First-principles data

crystal & symmetry & system & theory & remark & result \\
\hline
β-tungsten oxide (W10O29) & - & +3.6% shear strain between [001] and [010] & DFT-r2SCAN & - & smallest first-neighbour distance of oxygen 1.745 Å \\
FeMnO3 & P2_1/m & - & DFT-r2SCAN & - & smallest first-neighbour distance of oxygen 1.879 Å; maximum first-shell O–neighbour separation r_max 2.298 Å \\
La2AlLuO6 & Pm & - & DFT-PBEsol & - & smallest first-neighbour distance of oxygen 1.769 Å; maximum first-shell O–neighbour separation r_max 2.456 Å \\
Ti3VO8 & C222 & -1.5% biaxial strain in the (100) plane & DFT-r2SCAN & doubtful: the cells may be in different spin or electronic states, so their differences needn't come from the stated change & smallest first-neighbour distance of oxygen 1.910 Å \\
C6H4N2O & P2_1/c & - & HSE06+D3 & - & smallest first-neighbour distance of oxygen 1.283 Å; maximum first-shell O–neighbour separation r_max 1.283 Å \\
SrBi2O4 & C2/m & - & r2SCAN+D3(BJ) & - & smallest first-neighbour distance of oxygen 2.015 Å; maximum first-shell O–neighbour separation r_max 2.281 Å \\
TeO2 (tellurium(IV) oxide) & C2/c & - & HSE06+D3 & - & smallest first-neighbour distance of oxygen 1.905 Å; maximum first-shell O–neighbour separation r_max 2.073 Å \\
Al2Ti2O7 & C2/c & - & DFT-r2SCAN & - & smallest first-neighbour distance of oxygen 1.755 Å; maximum first-shell O–neighbour separation r_max 1.973 Å \\
RbInI4O12 & C2 & - & DFT-r2SCAN & - & smallest first-neighbour distance of oxygen 1.787 Å; maximum first-shell O–neighbour separation r_max 2.138 Å \\
CuZnS2O8 & C2/m & - & DFT-HSE06 & - & smallest first-neighbour distance of oxygen 1.454 Å; maximum first-shell O–neighbour separation r_max 1.485 Å \\
K2TaNbO6 & Cm & - & DFT-r2SCAN & - & smallest first-neighbour distance of oxygen 1.887 Å; maximum first-shell O–neighbour separation r_max 2.130 Å \\
Ba2LaIrO6 & C2/m & - & DFT-r2SCAN & - & smallest first-neighbour distance of oxygen 1.973 Å; maximum first-shell O–neighbour separation r_max 1.977 Å \\
La4PdO7 & C2/m & - & DFT-r2SCAN & - & smallest first-neighbour distance of oxygen 2.030 Å; maximum first-shell O–neighbour separation r_max 2.502 Å \\
C5H8NO3PS & P2_1/c & - & r2SCAN+D3(BJ) & - & smallest first-neighbour distance of oxygen 1.002 Å; maximum first-shell O–neighbour separation r_max 1.616 Å \\
C18H10Br2N2O4 & P2_1/c & at 1 GPa & r2SCAN+D3(BJ) & doubtful: the cell's symmetry or starting geometry may have kept it from a lower structure & smallest first-neighbour distance of oxygen 1.234 Å; maximum first-shell O–neighbour separation r_max 1.255 Å \\
Li2CoCrO4 & C2/m & - & DFT-PBEsol & - & smallest first-neighbour distance of oxygen 1.922 Å; maximum first-shell O–neighbour separation r_max 2.148 Å \\